DFT results

At the r2SCAN with HSE06 band edges level, Ge_In in bixbyite In₂O₃ (8a (0, 0, 0), allowed μi giving the lowest defect ΔHf) (remark: further charges may be stable) shows an energy of defect formation with the Fermi level at the gap centre of -1.29 eV.
According to r2SCAN+rVV10 with HSE06 band edges, Iᵢ in BrIPb (Pnma, #62) (in the growth regime where the defect forms most readily) (remark: further charges may be stable) has an energy of defect formation with the Fermi level at the gap centre of 2.99 eV.